First-principles data

compound	symmetry	system	functional	remark	ΔE_f [eV]
ditin trisulfide	-	neutral S vacancy defect (4-fold site) in a sheet, S-rich case, periodic cell with 30 atoms	r²SCAN	-	2.0
rhombohedral Hf2RuAl3	R-3m	neutral C at an interstitial site, pure-element reservoirs, 24-atom supercell	PBEsol	-	1.2
monoclinic PbCdBr2I2	C2/m	neutral Cu at an interstitial site, pure-element reservoirs, 36-atom supercell	r2SCAN+D3(BJ)	-	2.3
YGa5Al	P4/mmm	neutral Ga-on-Y antisite, 28-atom cell, from the pure elements	r2SCAN+SOC	-	2.9
tetragonal HfIrAl5	P4/mmm	neutral Ir antisite on the Al site (11-fold site), pure-element reservoirs, 56-atom supercell	r²SCAN	-	-0.4
monoclinic ordered In0.125Ga0.875P0.125Sb0.875	Cm	neutral Sb interstitial, pure-element reservoirs, 32-atom supercell	r2SCAN+D3(BJ)	doubtful: it includes the strain energy of another functional's geometry	3.1
trigonal Y3ZnGa2	P-3m1	neutral Y antisite on the Zn site, pure-element reservoirs, 36-atom supercell	r²SCAN	-	1.6
triclinic ordered Hg0.625Zn0.375Te	P1	neutral Zn antisite on the Te site (site 4 of 8), pure-element reservoirs, 32-atom supercell	r2SCAN+D3(BJ)	-	2.4
hexagonal BaMg6Zn4	P-6m2	neutral Ba interstitial, pure-element reservoirs, 33-atom supercell	PET-OMAD-S (machine-learned potential)	-	1.9
monoclinic Ti10CuSb5	C2	neutral Ti vacancy defect (15-fold site), pure-element reservoirs, 32-atom supercell	r2SCAN+SOC	doubtful: it includes the strain energy of another functional's geometry	1.8
LaTi2AlO6	Pmc21	neutral Al vacancy, 40-atom cell, from the pure elements	r²SCAN	-	-0.8
monoclinic Hf2Ta3Si4	P21/c	neutral Si vacancy defect (next to 3 Hf, 1 Si and 5 Ta), pure-element reservoirs, 36-atom supercell	r²SCAN	-	2.6
trigonal CdHg3Zn2S6	P3m1	neutral S vacancy defect (site 6 of 6), pure-element reservoirs, 36-atom supercell	r²SCAN	-	2.2
In4N2PAs	P3m1	neutral In vacancy (next to 4 N), 32-atom cell, from the pure elements	r2SCAN+D4	-	4.7
monoclinic Y6RhZn	C2/m	neutral Rh vacancy defect, pure-element reservoirs, 32-atom supercell	PET-OMat-S (machine-learned potential)	-	2.1
silicon diarsenide	-	neutral As vacancy defect (site 3 of 4) in a sheet, As-rich case, periodic cell with 48 atoms	r²SCAN	-	2.2